BiSeBr (Pnma): theory against experiment

Band gap. Calculations give 1.50 eV with PBEsol+D3, 2.72 eV with PBE0@PBE, 1.68 eV with MS2, 1.44 eV with vdW-DF3-opt2, 1.93 eV with r2SCAN+D4, 2.05 eV with HSE06@PBE, 2.20 eV with HSE, 2.45 eV with GW (G0W0 from r2SCAN), 1.73 eV with G0W0 with spin-orbit coupling, 1.91 eV with r2SCAN+D3(BJ), 1.73 eV with DD-RSH-CAM with spin-orbit coupling, 1.94 eV with r²SCAN, 1.36 eV with DFT-LDA and 1.42 eV with GGA-PBEsol. In the lab it is 1.54 eV (optical gap, light polarised E perpendicular to c) and 1.5 eV (optical gap, light polarised E parallel to c).

Density. Calculations give 7.312 g/cm³ with DFT-LDA, 6.973 g/cm³ with PBE+D3(BJ), 6.795 g/cm³ with r2SCAN+D3(BJ), 6.35 g/cm³ with r²SCAN, 6.71 g/cm³ with r2SCAN+D4, 6.9 g/cm³ with vdW-DF3-opt2, 7.27 g/cm³ with HSE06+D3 and 6.84 g/cm³ with r2SCAN+rVV10. In the lab it is 6.94 g/cm³ (298 K, X-ray).